Simulation summary

| Compound | Space group | System | Functional | Remark | Result |
|---|---|---|---|---|---|
| Tl4Cr2F2I3Cl3 | C2 | - | SevenNet-l3i5 (machine-learned potential) | - | compression modulus 14 GPa |
| SnSSe | P63mc | 2D slab, layer number N = 1 | rev-vdW-DF2 | doubtful | conduction band minimum below the vacuum level 5.63 eV |
| Zr3Ti3CoSe2 | P31m | neutral cobalt on the zirconium site, supercell size: 27 atoms, reference: pure elements | HSE06 | doubtful: it includes the strain energy of another functional's geometry | defect formation energy 2.90 eV |
| (110)-oriented Ti5Ru4Cu surface | P4/m | 14.4-Å-thick slab | r2SCAN+SOC | - | density of states within about 0.2 eV of the Fermi energy 0.689 states/eV per atom |
| SnGe7Se8 | Pm | In substituting for Ge (site 5 of 7), 1 in 14 | r2SCAN+rVV10 | - | calculated max. energy gap near E_F 0.770 eV; calculated E_gap (HOMO-LUMO) 0.000 eV |
| Hg4TeSO8 | P2 | - | mBJ | - | directional harmonic mean hole mass ⟨1/m_h*⟩⁻¹ 0.770 m₀ |
| LaAg5 | F-43m | neutral silver vacancy (6-fold site), simulation box of 24 atoms | r2SCAN+SOC | - | density of states within about 0.4 eV of the Fermi energy 0.484 states/eV per atom |
| Cu2ZnBr4 | P-42m | - | PBEsol | - | directional harmonic mean hole mass ⟨1/m_h*⟩⁻¹ 0.905 m₀; arithmetic mean of the Voigt and Reuss shear moduli 11.67 GPa; Young's modulus E in the Hill approximation 30.75 GPa; single-crystal elastic constant C11 37.09 GPa; single-crystal elastic constant C12 21.56 GPa; single-crystal elastic constant C13 24.48 GPa |
| Hf2Zr2Co2In5 | P2/m | neutral Co-on-Zr antisite, 33-atom cell, from the pure elements | SevenNet-0 (machine-learned potential) | - | defect formation energy 1.90 eV |
| LaScCu4 | P6/mmm | - | HSE06 | doubtful: it includes the strain energy of another functional's geometry | formation energy -0.20 eV atom⁻¹ |
| ZrBi | P213 | (001) surface, 5.8 Å film | PET-OMAD-S (machine-learned potential) | - | surface energy γ 0.49 J/m² |
| CaO3 | Aea2 | - | HSE06 | - | volume per atom 12.3 Å³ per atom |
| MgBe2P2 | P-3m1 | (11-20) surface, 12.7 Å film | HSE06 | - | surface energy γ 0.93 J/m² |
| ZrMnGe | I4/mmm | (001) surface, 13.5 Å film | r²SCAN | - | density of states within about 0.2 eV of the Fermi energy 0.550 states/eV per atom; spin polarization near the Fermi level -4.70 %; highest spin moment of any atom 3.609 μ_B |
| Ir10CoAu | C2/m | - | PET-OMat-S (machine-learned potential) | - | compression modulus 288 GPa |
| α-Ti | P63/mmc | (10-11) surface, 6.6 Å film | r²SCAN | - | mean nearest-neighbour (NN) spacing 2.802 Å; separation of the film's two opposite outermost atomic planes 4.670 Å; shortest interatomic contact 2.792 Å |